compound	system	functional	remark	most negative segregation energy among the sites, from the most stable site in bulk Mo (negative = attractive) [eV]
Cu at the Σ5 (210)[001] symmetric tilt grain boundary in bcc Mo	1.13 solute atoms per nm²	RPBE	the same calculation in r2SCAN missed its lab check	-0.90